Simulation summary

[HSE06] orthorhombic ordered KTa₀.₅Nb₀.₅O₃ [Amm2]: atomic volume = 13 Å3/atom
[r2SCAN] monoclinic NaSrCaInO₄ [P2/c]: heat of formation = -2.5 eV atom⁻¹
[r2SCAN] Mo2ReAl [Fm-3m], (331) surface: surface energy = 2.5 J/m2
[r²SCAN+rVV10] (011) orthorhombic Cs₁₂Ag₅BiCuTa₅Te₂₄ surface [F222]: surface energy = 0.2 J/m2
[HSE06] cubic ZrTe₃O₈ [Ia3̄]: net spin moment = 0.0 μB per atom
[r2SCAN] Er2ZnSe4 [R-3m]: G = 28 GPa, elastic modulus (E) = 72 GPa
[r²SCAN+rVV10] Ta3MoS8 [Pma2]: heat of formation = -1.1 eV atom⁻¹
[r²SCAN+rVV10] tetragonal K₁₇Mg₉CdOF₃₅ [I4mm]: heat of formation = -3.4 eV atom⁻¹